Simulation summary

ZnFeCs6Cl10 (I-42m) by PET-OMat-S (machine-learned potential) (remark: without LO-TO splitting) → highest zone-center phonon frequency 295 cm-1
In6Ga2Te3Se5 (Pm) by MACE-MPA-0+D3(BJ) (machine-learned potential) → bulk modulus 26 GPa
FeSi-type OsSi (P213), -1% biaxial strain in the (111) plane by B3LYP → calculated band gap 1.49 eV; vs experiment: unstrained OsSi (cubic, P213): band gap 0.34 eV
ZrSrO3 (R3m) by HSE06 → calculated band gap 4.97 eV